- calcium ferrite-type CaAl2O4 (Pnma, No. 62): r²SCAN bulk modulus 205 GPa
- CsSrH3 (Pm-3m, No. 221): r²SCAN net magnetic moment 0.0 μB/atom
- LaO(O2) (Cmcm, No. 63): r2SCAN+rVV10 density 5.86 g/cm³, energy above competing phases 43 meV/atom, cohesive energy 5.57 eV/atom
- RbBa2I5 (P21/c, No. 14): r²SCAN formation energy -2.0 eV/atom
- In2AlP3 (I-4m2, No. 119): r²SCAN bulk modulus 75 GPa
- ZrCrAs2 (P-3m1): r²SCAN density 6.48 g/cm³, energy above competing phases 15 meV/atom, cohesive energy 4.58 eV/atom, states at Fermi level 0.38 per eV per atom
- CsBa2Ga2F11 (I4/mmm, No. 139): r²SCAN energy above competing phases -11 meV/atom
- ReO3-type scandium fluoride(110) surface: r²SCAN surface energy 0.8 J/m2